Calculated properties

the reaction CHOH* → CH* + OH* on Ni(111) by harmonic transition-state theory on r2SCAN+rVV10//rev-vdW-DF2 (remark: the same calculation in rev-vdW-DF2 missed its lab check on barriers) -> log10 of the forward rate constant in s⁻¹ at 200 °C 6.1, log10 of the forward rate constant in s⁻¹ at 300 °C 7.3, log10 of the forward rate constant in s⁻¹ at 400 °C 8.1, log10 of the reverse rate constant in s⁻¹ at 300 °C, per site at unit coverages -2.0